First-principles data

compound	symmetry	system	method	result
WPt2Ni	I4/mmm	-	MACE-MPA-0 (machine-learned potential)	shear modulus (Hill average) 116.2 GPa; Young's modulus (Hill average) 308.9 GPa; elastic constant C11 406.8 GPa; elastic constant C12 260.5 GPa; elastic constant C13 230.8 GPa; elastic constant C33 456.4 GPa
Ru2FeAl	R-3m	Ir substituting for Ru, 1 in 16	DFT-HSE06	density of states within about 0.4 eV of the Fermi level 0.389 states/eV per atom; spin polarisation near the Fermi level -1.11 %; net spin moment of the cell 0.110 μB; largest spin moment on one atom 3.532 μB
(110) HfMnIrRh surface	F-43m	8.9-Å-thick slab	DFT-PBEsol	work function 4.51 eV
HfNiAuAl	P-3m1	Zr substituting for Hf, 1 in 8	r2SCAN+SOC	substitution energy -0.11 eV